## reaction Ti(CH3CH(CH3)O)4(g) + 2 SiHCl3(g) → TiSi2(s) + 4 CH3C(CH3)O(g) + 6 HCl(g)
optB88-vdW//rev-vdW-DF2 results
remark: this method missed its lab check, putting depositions too far uphill
E_elec(products) − E_elec(reactants): 10.75 eV
reaction Gibbs energy at 200 °C with all gaseous species at partial pressures of 1 bar: 4.96 eV
reaction Gibbs energy at 300 °C with all gaseous species at partial pressures of 1 bar: 3.91 eV
reaction Gibbs energy at 400 °C with all gaseous species at partial pressures of 1 bar: 2.86 eV

## reaction Cu(hfac)2(g) + chd(g) → Cu(s) + 2 Hhfac(g) + C6H6(g), Hhfac: hexafluoroacetylacetone (enol), chd: 1,3-cyclohexadiene, hfac: hexafluoroacetylacetonate
RPBE//rev-vdW-DF2 results
remark: this method missed its lab check, putting depositions too far uphill
E_elec(products) − E_elec(reactants): -1.25 eV
reaction Gibbs energy at 200 °C with all gaseous species at partial pressures of 1 bar: -2.12 eV
reaction Gibbs energy at 300 °C with all gaseous species at partial pressures of 1 bar: -2.28 eV
reaction Gibbs energy at 400 °C with all gaseous species at partial pressures of 1 bar: -2.45 eV